Computed values

Fe2Co3Ge (space group P-3m1)
functional: r2SCAN
modulus of rigidity (G): 108 GPa
modulus of elasticity: 274 GPa
negative ratio of transverse to axial strain: 0.27
D_calc: 8.64 g/cm^3
incompressibility K: 200 GPa
universal anisotropy factor AU: 0.57

Y2MgRh5B2 (space group No. 127)
functional: r2SCAN
ε2^inter(0.5 eV): 82
ε2^inter(0.75 eV): 28
ε2^inter(1 eV): 20
ε2^inter(1.25 eV): 19
ε2^inter(1.5 eV): 18
ε2^inter(2 eV): 19

TlP4N7 (space group No. 31)
functional: HSE06
computed minimum direct band gap: 4.75 eV
computed band gap in the presence of spin-orbit coupling: 4.54 eV
computed smallest direct gap including spin–orbit coupling (SOC): 4.62 eV

Ni8PdS8 (space group No. 225)
functional: r2SCAN
average Bader volume of Ni: 11.2 Å^3
average Bader volume of Pd: 16.8 Å^3
average Bader volume of S: 19.1 Å^3

niobium oxydibromide (space group No. 5)
functional: HSE06
computed minimum direct band gap: 1.95 eV
computed band gap in the presence of spin-orbit coupling: 1.78 eV

AgMgGaF6 (space group No. 163)
functional: r2SCAN
average Bader volume of Ag: 20.3 Å^3
average Bader volume of Mg: 4.5 Å^3
average Bader volume of Ga: 6.5 Å^3
average Bader volume of F: 14.8 Å^3

Pd2Pt5Sb (space group No. 55)
functional: r2SCAN
C_abs/V of a small sphere in water (400–700 nm): 15 μm²/μm³
C_abs/V of a small sphere in water (700–1350 nm): 3.5 μm²/μm³

Ca3Au2Zn2As4 (space group No. 164)
functional: r2SCAN
average QTAIM charge of Ca: 1.47 e
average QTAIM charge of Au: -0.76 e
average QTAIM charge of Zn: 0.55 e
average QTAIM charge of As: -1.00 e